Computed values

Na₂RbCsS₂ (space group P4mm), neutral Va_Na, 48 atoms per supercell, pure elements as reference | HSE06 (remark: doubtful: it includes the strain energy of another functional's geometry) | formation energy E_f: 3.20 eV
PdRb₂Cl₃I (space group Amm2), neutral Rbᵢ, 28 atoms per supercell, pure elements as reference | HSE06 (remark: doubtful: it includes the strain energy of another functional's geometry) | formation energy E_f: -1.15 eV
AlPtHfLi (space group F-43m), neutral Va_Pt, 32 atoms per supercell, pure elements as reference | PBEsol | formation energy E_f: 5.32 eV
MgLaSb2 (space group P4/nmm), neutral Mg-on-Sb antisite (8-fold site), 32-atom cell, from the pure elements | PET-OMat-S (machine-learned potential) | formation energy E_f: 1.05 eV
ordered GaP₀.₅Sb₀.₅ (space group P1), neutral Va_Sb (site 2 of 3), 24 atoms per supercell, pure elements as reference | r2SCAN+D4+SOC (remark: doubtful: it includes the strain energy of another functional's geometry) | formation energy E_f: 2.81 eV
AlNiCoFe (space group F-43m), neutral Co_Al, 32 atoms per supercell, pure elements as reference | r2SCAN | formation energy E_f: 1.45 eV
InAgSe₂O₈ (space group C2/m), neutral Va_O (site 3 of 3), 36 atoms per supercell, pure elements as reference | r2SCAN+rVV10 | formation energy E_f: 1.49 eV
Ca5InGa2 (space group Fmmm), neutral Ca interstitial, 32-atom cell, from the pure elements | BEEF-vdW (remark: doubtful: it includes the strain energy of another functional's geometry) | formation energy E_f: 1.04 eV
Sn₃HfO₈ (space group Cm), neutral Va_O (site 6 of 8), 36 atoms per supercell, pure elements as reference | r2SCAN | formation energy E_f: 4.38 eV
USb (space group Fm-3m), neutral U_Sb, supercell size: 32 atoms, chemical potential limit: Sb-rich | r2SCAN (remark: doubtful: it includes the strain energy of another functional's geometry) | formation energy E_f: 4.99 eV
Ga₁₂AgY₃ (space group P4/mmm), neutral Ag_Y (site 2 of 2), 32 atoms per supercell, pure elements as reference | TM (remark: doubtful: it includes the strain energy of another functional's geometry) | formation energy E_f: 3.16 eV
Nb3Fe7CoAl (space group P3m1), neutral Nb vacancy (next to 3 Al, 3 Co, 9 Fe and 1 Nb), 36-atom cell, from the pure elements | HSE06 (remark: not the ground state; doubtful: it includes the strain energy of another functional's geometry) | formation energy E_f: 3.35 eV